Calculated properties

Crystal; Symmetry; Case; measured; Method; Result
trigonal Hg4ScH3; P3m1; -; -; r2SCAN+rVV10; "ρ 10.19 g/cc; signed distance to the hull of all other phases (positive above) 103 meV/atom; atomization energy per atom 1.99 eV atom⁻¹; DOS at EF 0.05 per eV per atom"
cubic Pb7Rh3; Im-3m; -; -; r2SCAN meta-GGA; "ρ 12.31 g/cc; signed distance to the hull of all other phases (positive above) 7 meV/atom; atomization energy per atom 3.71 eV atom⁻¹; DOS at EF 0.69 per eV per atom"
monoclinic NbSeCl; C2/m; -; -; r2SCAN+D4; "ρ 5.23 g/cc; signed distance to the hull of all other phases (positive above) 152 meV/atom; DOS at EF 0.02 per eV per atom"
Li3MoF6; P21/c; -; -; r2SCAN+U; "ρ 3.66 g/cc; signed distance to the hull of all other phases (positive above) 19 meV/atom"
cubic Ag2MgCa; Fm-3m; -; -; r2SCAN meta-GGA; "ρ 5.37 g/cc; signed distance to the hull of all other phases (positive above) 35 meV/atom; atomization energy per atom 2.61 eV atom⁻¹; DOS at EF 0.46 per eV per atom"
rhombohedral Y5C3; R-3m; -; -; r2SCAN+rVV10; "ρ 4.62 g/cc; signed distance to the hull of all other phases (positive above) 14 meV/atom; atomization energy per atom 6.03 eV atom⁻¹; DOS at EF 0.35 per eV per atom"
orthorhombic LaBa2Te2I3; Pbam; -; -; r2SCAN meta-GGA; "ρ 5.20 g/cc; signed distance to the hull of all other phases (positive above) 87 meV/atom; atomization energy per atom 3.98 eV atom⁻¹"
monoclinic WTiNa2O6; P2_1/c; -; -; r2SCAN meta-GGA; "ρ 5.64 g/cc; signed distance to the hull of all other phases (positive above) 14 meV/atom; atomization energy per atom 5.81 eV atom⁻¹"
MgBeAl2Te5; Cm; -; -; r2SCAN meta-GGA; "ρ 4.38 g/cc; signed distance to the hull of all other phases (positive above) 52 meV/atom; atomization energy per atom 3.28 eV atom⁻¹"
hexagonal AcH3; P6_3/m; -; -; r2SCAN meta-GGA; "ρ 5.25 g/cc; atomization energy per atom 3.20 eV atom⁻¹"
tetragonal PdLaSi2P; I4mm; -; -; r2SCAN meta-GGA; "ρ 6.08 g/cc; atomization energy per atom 4.90 eV atom⁻¹; DOS at EF 0.243 per eV per atom"
orthorhombic SnS; Pnma; -; density 5.08 g/cm³ (orthorhombic), cohesive energy 682 kJ/mol (heats of formation); r2SCAN+rVV10; "ρ 5.10 g/cc; signed distance to the hull of all other phases (positive above) -87 meV/atom; atomization energy per atom 3.79 eV atom⁻¹"
cubic ordered Ta3In0.5Ga0.5; Pm-3; -; -; r2SCAN meta-GGA; "ρ 14.72 g/cc; signed distance to the hull of all other phases (positive above) 104 meV/atom; atomization energy per atom 6.63 eV atom⁻¹; DOS at EF 1.52 per eV per atom"
orthorhombic FeNi2LiO4; Imma; -; -; r2SCAN+U; "ρ 5.65 g/cc; signed distance to the hull of all other phases (positive above) 30 meV/atom"
rhombohedral AlCoNd2O6; R-3; -; -; r2SCAN+U; "ρ 7.33 g/cc; signed distance to the hull of all other phases (positive above) -7 meV/atom"
hexagonal Hg2NaO2I; P6_222; -; -; r2SCAN meta-GGA; "ρ 7.40 g/cc; signed distance to the hull of all other phases (positive above) -46 meV/atom; atomization energy per atom 2.31 eV atom⁻¹"
trigonal BiMg7; P-3m1; -; -; r2SCAN meta-GGA; "ρ 3.26 g/cc; atomization energy per atom 1.74 eV atom⁻¹; DOS at EF 0.42 per eV per atom"
rhombohedral Pb2Mg4CaGe; R-3m; -; -; r2SCAN meta-GGA; "ρ 4.83 g/cc; signed distance to the hull of all other phases (positive above) 106 meV/atom; atomization energy per atom 2.58 eV atom⁻¹; DOS at EF 0.44 per eV per atom"
tetragonal SrRbSb; P4/nmm; -; -; r2SCAN+rVV10; "ρ 3.63 g/cc; signed distance to the hull of all other phases (positive above) 29 meV/atom; atomization energy per atom 2.81 eV atom⁻¹"
orthorhombic SnSr; Cmcm; -; density 5.02 g/cm³ (CrB type, X-ray diffraction); r2SCAN+rVV10; "ρ 4.99 g/cc; signed distance to the hull of all other phases (positive above) -76 meV/atom; atomization energy per atom 3.52 eV atom⁻¹; DOS at EF 0.38 per eV per atom"
orthorhombic MoNbB4; Immm; -; -; r2SCAN meta-GGA; "ρ 7.16 g/cc; atomization energy per atom 6.65 eV atom⁻¹; DOS at EF 0.39 per eV per atom"
Ta2Se3S3; P21/m; no spin; -; vdW-DF3-opt2; "ρ 7.01 g/cc; DOS at EF 0.08 per eV per atom"
BaRhBi3; I4mm; -; -; r2SCAN meta-GGA; "ρ 9.54 g/cc; signed distance to the hull of all other phases (positive above) 67 meV/atom; atomization energy per atom 3.37 eV atom⁻¹; DOS at EF 0.64 per eV per atom"
cubic GaLiK2F6; Fm-3m; -; -; r2SCAN meta-GGA; "ρ 3.59 g/cc; signed distance to the hull of all other phases (positive above) -33 meV/atom; atomization energy per atom 4.26 eV atom⁻¹"
orthorhombic Bi2GaLiK2; Ibam; -; -; r2SCAN+rVV10; "ρ 5.07 g/cc; signed distance to the hull of all other phases (positive above) -25 meV/atom; atomization energy per atom 2.43 eV atom⁻¹"
trigonal HfSeS; P-3m1; -; -; r2SCAN+D4; "ρ 6.61 g/cc; signed distance to the hull of all other phases (positive above) 7 meV/atom"
rhombohedral ordered Rb0.5Na0.5IO3; R3; -; -; r2SCAN meta-GGA; "ρ 4.31 g/cc; atomization energy per atom 3.10 eV atom⁻¹"
tetragonal InLaLi2Te4; I-42m; -; -; r2SCAN+rVV10; "ρ 5.44 g/cc; atomization energy per atom 3.63 eV atom⁻¹"
rock-salt CsH; -; -; density 3410 kg/m³ (298 K), cohesive energy 82 kcal/mol (atomization energy per formula unit); r2SCAN+rVV10; "ρ 3.58 g/cc; signed distance to the hull of all other phases (positive above) 6 meV/atom; atomization energy per atom 1.85 eV atom⁻¹"
tetragonal BiMg2RbTe; I4mm; -; -; r2SCAN+rVV10; "ρ 4.62 g/cc; signed distance to the hull of all other phases (positive above) -12 meV/atom; atomization energy per atom 2.72 eV atom⁻¹"
Th3P4; I-43d; -; density 8.44 g/cm³ (cubic, 298 K); r2SCAN+rVV10; "ρ 8.42 g/cc; signed distance to the hull of all other phases (positive above) -103 meV/atom; atomization energy per atom 6.39 eV atom⁻¹"
SbSBr; Pmmn; -; SbSBr (Pnma): density 4.94 g/cm³ (298 K, X-ray); r2SCAN+D4; "ρ 4.47 g/cc; signed distance to the hull of all other phases (positive above) 103 meV/atom"